{"compound": "tetragonal Ca₄BiPO", "space_group": "I4mm", "method": "GW (G0W0 from r2SCAN)", "computed minimum vertical gap between the valence and conduction bands [eV]": 2.47, "quasiparticle renormalization factor Z at the VBM": 0.78, "QP weight at the CBM": 0.78, "bandgap calculated with spin–orbit coupling (SOC) [eV]": 1.90, "computed direct band gap with SOC [eV]": 2.03}